DFT results

[MACE-MPA-0 (machine-learned potential)] CrRh2Te4 (C2/m): mean atomic volume = 23.0 Å³/atom